{"formula": "cubic ruthenium aluminide (RuAl)", "sg": "Pm-3m", "case": "under a constant hydrostatic pressure of 8 GPa, in tension along [100], other stresses relaxed, stress and strain counted from the hydrostatic state", "xc": "r²SCAN", "length of the most stretched Ru–Ru bond at 0% tensile strain [Å]": 2.948, "length of the most stretched Ru–Ru bond at 1% tensile strain [Å]": 2.977, "length of the most stretched Ru–Ru bond at 2.5% tensile strain [Å]": 3.021, "length of the most stretched Ru–Ru bond at 5% tensile strain [Å]": 3.095, "length of the most stretched Ru–Ru bond at 7.5% tensile strain [Å]": 3.169, "length of the most stretched Ru–Ru bond at 10% tensile strain [Å]": 3.243}
{"formula": "hexagonal ruthenium (Ru)", "sg": "P6_3/mmc", "case": "under a constant hydrostatic pressure of 8 GPa, in tension along [2-1-10], other stresses relaxed, stress and strain counted from the hydrostatic state", "xc": "r²SCAN", "length of the most stretched Ru–Ru bond at 0% tensile strain [Å]": 2.683, "length of the most stretched Ru–Ru bond at 1% tensile strain [Å]": 2.710, "length of the most stretched Ru–Ru bond at 2.5% tensile strain [Å]": 2.750, "length of the most stretched Ru–Ru bond at 5% tensile strain [Å]": 2.817, "length of the most stretched Ru–Ru bond at 7.5% tensile strain [Å]": 2.884, "length of the most stretched Ru–Ru bond at 10% tensile strain [Å]": 2.951}